Li2GeO3 (Cmc21), (100) surface, ending in Li over O by r2SCAN -> outer atoms move out from slab middle (Li) -0.13 Å
monoclinic Zr<sub>5</sub>NbC<sub>5</sub>(010) surface (C2/m), terminated by Zr<sub>5</sub>NbC<sub>5</sub> over Zr<sub>5</sub>NbC<sub>5</sub> by r2SCAN -> surface energy 1.6 J/m2
ordered crystalline InGaZnO<sub>4</sub>, potassium hopping between interstitial positions, 1+ charge state by HSE06 (remark: r2SCAN's barrier changed by -0.36 eV from the smaller supercell to the larger, so it may not be converged in the cell's size; In r2SCAN a form with the displaced host atom further from the guest, or the host further rearranged, lies up to 0.2 eV below the lowest compact form; r2SCAN's value in the smaller cell, where this and the later corrections are taken, differs from the larger cell's by 0.36 eV; this method missed its lab check) -> migration barrier (along [0 1 0]) 0.99 eV
Ti<sub>2</sub>Al<sub>0.75</sub>Sn<sub>0.25</sub>C (P6<sub>3</sub>/mmc), random solid solution by r2SCAN -> mixing energy -18.7 meV/atom, interaction parameter -0.399 eV per shared site, density 4.65 g/cm³, volume above Vegard's law -0.2 %
4H-SiC, phosphorus–phosphorus complex (P<sub>Si</sub>–P<sub>C</sub>) by HSE06 -> binding energy (positive if they attract) (Fermi level at the valence band's top) -0.41 eV, binding energy (positive if they attract) (Fermi level at mid-gap) -0.41 eV, binding energy (positive if they attract) (Fermi level at the conduction band's bottom) 0.94 eV, binding energy (positive if they attract) (between neutral defects) 0.94 eV
CePuBr6 (C2/m) by r²SCAN+rVV10 -> exfoliation energy 13.1 meV/Å², exfoliation energy 81 meV/atom, layer ionisation energy 5.74 eV
tetragonal CaFe<sub>4</sub>Al<sub>8</sub>(101) surface (I4/mmm), terminated by half a layer of Al over Al and Fe<sub>2</sub>Al<sub>2</sub> and, on the other side, terminated by half a layer of Al over CaFe<sub>2</sub>Al<sub>2</sub> by r2SCAN -> mean surface energy 1.69 J/m², mean tensile surface stress averaged over directions 0.4 N/m
monoclinic Na<sub>3</sub>SiSe<sub>4</sub> (P2<sub>1</sub>/c) by r²SCAN+rVV10 with HSE06 band edges -> p type limit above valence band 0.72 eV